DFT results

Compound	System	Functional	Remark	Oxygen-17 quadrupolar coupling C_Q [MHz]
amorphous InGaZnO4 cooled from the melt at 3 K/ps	O atom (bonded to 2 In and 1 Zn at 1.97 to 2.14 Å), non-defective cell, melt-quench realization 7	HSE06 on r2SCAN geometries	such values missed their lab check; a learned potential made the glass; the sign means little, as η is near 1	-4.03